Calculated properties

With DFT-PBEsol, we obtain for the band of the O-H stretch of weakly hydrogen-bonded OH bonded to La and Si (mixed with the O-H stretch of weakly hydrogen-bonded OH bonded to Si; one mode per cell) at the reacting site after the step La-O-H* + Hf(NMe2)4 → La-O-Hf(NMe2)3* + HNMe2 (earlier: LaCp3 binds at O-H and loses Cp as CpH, then H2O replaces the grafted group's Cp with OH, releasing CpH (twice)) on hydroxylated α-cristobalite SiO2(101) (single silanols, 4.9 OH/nm²) (cell covering 1.6 square nanometres) (remark: another conformer than in r2SCAN+rVV10; other bonds also changed, which the equation doesn't show; the product may have lower forms) a d_avg of the bonds involved in the stretching mode of 0.983 Å.